| Crystal | Space group | Theory | Density of states within about 0.4 eV of the Fermi level [states/eV per atom] |
|---|---|---|---|
| PdSi | P4/nmm | r2SCAN | 0.245 |